| formula | symmetry | theory | result |
|---|---|---|---|
| hexagonal Sc6WBi2 | P-62m, no. 189 | r2SCAN | average Bader volume of Sc 13.8 Å³; average Bader volume of W 47.4 Å³; average Bader volume of Bi 42.2 Å³ |
| trigonal Ba3MgPu2O9 | P-3m1, no. 164 | r2SCAN+U | average Bader volume of Ba 23.2 Å³; average Bader volume of Mg 4.8 Å³; average Bader volume of Pu 14.1 Å³; average Bader volume of O 14.2 Å³ |
| tetragonal Mg8Sb | I4/mmm, no. 139 | r2SCAN | average Bader volume of Mg 19.0 Å³; average Bader volume of Sb 52.6 Å³ |
| Ca2Ni | Cmcm | r2SCAN | average Bader volume of Ca 27.7 Å³; average Bader volume of Ni 29.6 Å³ |
| rhombohedral CuPt3O8 | R-3m, no. 166 | r2SCAN+U+rVV10 | average Bader volume of Cu 8.6 Å³; average Bader volume of Pt 12.5 Å³; average Bader volume of O 11.5 Å³ |
| Sr2Cu3ZnGa4 | P-4m2 | r2SCAN | average Bader volume of Sr 18.4 Å³; average Bader volume of Cu 18.4 Å³; average Bader volume of Zn 17.9 Å³; average Bader volume of Ga 20.1 Å³ |
| rhombohedral BaCd(SeO4)2 | R-3, no. 148 | r2SCAN | average Bader volume of Ba 24.1 Å³; average Bader volume of Cd 14.3 Å³; average Bader volume of Se 8.2 Å³; average Bader volume of O 15.1 Å³ |
| L12 ErPt3 | - | r2SCAN | average Bader volume of Er 12.4 Å³; average Bader volume of Pt 18.3 Å³ |
| Cs6AgI5 | C2/m | r2SCAN+rVV10 | average Bader volume of Cs 43.0 Å³; average Bader volume of Ag 58.5 Å³; average Bader volume of I 64.3 Å³ |
| triclinic KSb2(PO4)(SO4)2 | P-1, no. 2 | r2SCAN | average Bader volume of K 20.6 Å³; average Bader volume of Sb 17.6 Å³; average Bader volume of P 2.7 Å³; average Bader volume of S 3.6 Å³; average Bader volume of O 15.8 Å³ |
| trigonal TlBaScF6 | P312, no. 149 | r2SCAN | average Bader volume of Tl 30.3 Å³; average Bader volume of Ba 27.4 Å³; average Bader volume of Sc 8.2 Å³; average Bader volume of F 17.4 Å³ |
| tetragonal Y4Mg3Ag | P4/mmm, no. 123 | r2SCAN | average Bader volume of Y 22.1 Å³; average Bader volume of Mg 30.2 Å³; average Bader volume of Ag 34.5 Å³ |
| orthorhombic InCrZrS3 | Cmcm, no. 63 | r2SCAN | average Bader volume of In 25.7 Å³; average Bader volume of Cr 12.7 Å³; average Bader volume of Zr 12.5 Å³; average Bader volume of S 25.3 Å³ |
| tetragonal ZrCrP | P4/nmm, no. 129 | r2SCAN | average Bader volume of Zr 14.8 Å³; average Bader volume of Cr 11.5 Å³; average Bader volume of P 20.1 Å³ |
| tetragonal BaMg2AgGe | I4mm, no. 107 | r2SCAN | average Bader volume of Ba 28.4 Å³; average Bader volume of Mg 9.0 Å³; average Bader volume of Ag 39.8 Å³; average Bader volume of Ge 41.9 Å³ |
| orthorhombic La3Cu2Ge3 | Cmcm, no. 63 | r2SCAN | average Bader volume of La 23.7 Å³; average Bader volume of Cu 18.2 Å³; average Bader volume of Ge 26.3 Å³ |